Calculated properties

formula, symmetry, system, method, remark, result
ZnGa2GeN4, Pmm2, on the lattice of ZnGa2SnN4, r2SCAN, -, average nearest-neighbor distance ⟨dNN⟩ 1.924 Å; avg. NN distance at the Ge site (4 neighbors) 1.935 Å
CdMgZnS3, "Cc, no. 9", -, PET-OMAD-S (machine-learned potential), -, polycrystalline transverse sound velocity 2.375 km s⁻¹; Debye temperature derived from elastic moduli 283.6 K
In2Sc2Zr, "I4/mmm, no. 139", -, PBEsol, -, "electronic DOS in a window of about ±0.2 eV centered on the Fermi energy 1.053 states/eV per atom; directionally averaged bare plasma frequency 3.947 eV; basal-plane Drude plasma energy ħω_p 4.563 eV; bare c-axis plasma frequency ωp,c 2.259 eV; direction-averaged ρλ 12.27 10⁻¹⁶ Ω m²; product of resistivity and electron mean free path in the ab plane 9.463 10⁻¹⁶ Ω m²"
Al6N5P, "P31m, no. 157", -, r2SCAN0, -, computed minimum direct band gap 5.505 eV
RhNiCuSi, F-43m, -, PBEsol, -, electronic DOS in a window of about ±0.2 eV centered on the Fermi energy 0.540 states/eV per atom; average vF 4.499 10⁵ m/s; C11 217.6 GPa; C12 238.8 GPa; C44 81.72 GPa
Ti4Se5, "I4/m, no. 87", -, GFN1-xTB (tight binding), -, C44 3.84 GPa; Poisson's ratio νH in the Hill approximation 0.394
MoIr5, "Cmmm, no. 65", at 12 GPa, r2SCAN, -, cell parameter a 3.820 Å; lattice constant b 11.42 Å; cell length c 3.834 Å; density 21.00 g/cc; average nearest-neighbor distance ⟨dNN⟩ 2.666 Å; distance from iridium to the closest atom in its first coordination shell 2.652 Å
La4Se3SAt4, Cm, -, rVV10, -, mean atomic volume 38.6 A^3/atom
RbAgC2, "P4/mmm, no. 123", -, LDA, -, E_f 0.57 eV atom⁻¹
Ru2RhNiAl4, "Pmm2, no. 25", -, PBEsol, -, lowest Γ-point phonon frequency excluding acoustic modes (imaginary reported as negative) 122.1 cm^-1; electron-phonon interaction constant lambda 0.097; conduction-electron mean free path at 300 K 33.60 nm
ZrFeRhGa, "F-43m, no. 216", -, r2SCAN, -, E_f -0.51 eV atom⁻¹
Cu6SnWSeS7, "R3m, no. 160", -, HSE06, -, computed band gap 1.65 eV
PtPd2, P-3m1, -, SevenNet-0 (machine-learned potential), without LO-TO splitting, top zone-centre optical mode 152 cm^-1
Co2Si, "Fm-3m, no. 225", +2% biaxial strain in the (001) plane, PBEsol, without LO-TO splitting, top zone-centre optical mode 421 cm^-1
Ta4NbVN6, "P-6, no. 174", -, r2SCAN, -, E_f -1.31 eV atom⁻¹
RhSn2, "Fm-3m, no. 225", -, rev-vdW-DF2, without LO-TO splitting, top zone-centre optical mode 142 cm^-1
Ti2C, "P42/mnm, no. 136", -, PBEsol, -, "electronic DOS in a window of about ±0.2 eV centered on the Fermi energy 0.675 states/eV per atom; directionally averaged bare plasma frequency 3.829 eV; basal-plane Drude plasma energy ħω_p 3.625 eV; bare c-axis plasma frequency ωp,c 4.208 eV; direction-averaged ρλ 11.19 10⁻¹⁶ Ω m²; product of resistivity and electron mean free path in the ab plane 12.57 10⁻¹⁶ Ω m²"
Ag3SeF2, "Immm, no. 71", -, PBEsol, -, bulk modulus B0 68 GPa
Au2Sn, "I4/mmm, no. 139", -, r2SCAN, doubtful, average vF 10.88 10⁵ m/s
RbSiH3, "P21/m, no. 11", -, PBEsol, -, Debye temperature derived from elastic moduli 237.6 K
Sn2GeSi, Pmm2, -0.75% biaxial strain in the (001) plane, r2SCAN, -, mean atomic volume 27.6 A^3/atom
Y3RhZn2, "P4/mmm, no. 123", -, PBEsol, -, mean atomic volume 21.0 A^3/atom
La3YLu2Se3S3, Cm, -, HSE06, -, computed band gap 0.00 eV
MgZnTe2, "P-4m2, no. 115", "-2.25% biaxial strain in the (001) plane, other dimensions held", r2SCAN+D4, -, lowest Γ-point phonon frequency excluding acoustic modes (imaginary reported as negative) 39.33 cm^-1; mean clamped-ion dielectric constant 6.244; long-wavelength refractive index n∞ averaged over polarisation directions 2.499; refractive index difference ne − no -0.031